{"formula": "AuTa3", "sg": "R-3m, no. 166", "xc": "r²SCAN", "shear modulus μ [GPa]": 61, "Young's modulus (Y) [GPa]": 167}
{"formula": "In4AgBa", "sg": "Cmcm, no. 63", "xc": "r²SCAN", "shear modulus μ [GPa]": 22, "Young's modulus (Y) [GPa]": 56}
{"formula": "Al2CuPN4", "sg": "Pmn21, no. 31", "case": "(120) slab", "xc": "r2SCAN+rVV10", "E_surf [J/m2]": 2.28}
{"formula": "HfTa4C5", "sg": "I4/m", "xc": "r²SCAN", "average volume per atom [Å^3/atom]": 11.3}
{"formula": "Ga2ZnCu3Ni8Ge5", "sg": "Pm, no. 6", "xc": "r²SCAN", "average volume per atom [Å^3/atom]": 13.1}
{"formula": "MgCO3", "sg": "Pnma", "case": "(001) surface", "xc": "band alignment in G0W0 (on r2SCAN's bands)", "G0W0 ionization potential [eV]": 9.98, "E_vac − E_CBM (G_0W_0) [eV]": 1.37}
{"formula": "GaCuAgBS4", "sg": "Pc, no. 7", "xc": "r2SCAN+rVV10", "bulk modulus B_0 [GPa]": 94}
{"formula": "AlAu3ReSi", "sg": "P4/nmm, no. 129", "case": "(001) slab", "xc": "RPBE", "adsorption energy of COOH calculated with the RPBE functional [eV]": -0.07, "adsorption energy of HCOO calculated with the RPBE functional [eV]": -0.47, "E_ads(COOH) − E_ads(HCOO) (RPBE) [eV]": 0.39}
{"formula": "B2TeO6", "sg": "P21/c", "xc": "r2SCAN+D4", "theoretical energy band gap [eV]": 4.25}
{"formula": "MoHg3Na2K2S8", "sg": "P2, no. 3", "xc": "r2SCAN+rVV10", "D_calc [g/cm³]": 4.44, "formation energy with respect to competing phases [meV per atom]": 70, "cohesive energy E_c [eV atom⁻¹]": 3.08}
{"formula": "Al3Co2Fe3", "sg": "R3m, no. 160", "xc": "r²SCAN", "maximum on-site magnetic moment [μ_B]": 2.89, "magnetization [T]": 0.00, "absolute value of the spin polarization at E_F [%]": 0.00, "energy change from FM to the most stable non-FM ordering [meV per magnetic atom]": -27}
{"formula": "Mg3Hg(SO4)4", "sg": "P-4m2", "case": "(110) surface", "xc": "r²SCAN", "E_surf [J/m2]": 0.32}
{"formula": "Ba6Sb2O", "sg": "I4/mcm, no. 140", "xc": "r²SCAN", "average volume per atom [Å^3/atom]": 44.4}
{"formula": "Ni2CuTe2", "sg": "Pmm2, no. 25", "case": "(012) slab, ISPIN = 1", "xc": "r2SCAN+rVV10", "E_surf [J/m2]": 0.63}
{"formula": "SiB3O6", "sg": "Pa-3, no. 205", "xc": "r²SCAN", "theoretical energy band gap [eV]": 6.14}
{"formula": "ReSeS", "sg": "P-1, no. 2", "xc": "r2SCAN+rVV10", "E_f [eV atom⁻¹]": -0.57}